Calculated properties

Q: What does DFT (PBEsol) give for substitutional antimony in cubic diamond (C) (charge state +1) (remark: from a small supercell, whose images affect the defect strongly)?
A: The distance from Sb to C (the 4 nearest C) is 1.87 Å and the stretching force constant between Sb and C (the 4 nearest C) is 36.0 eV/Å².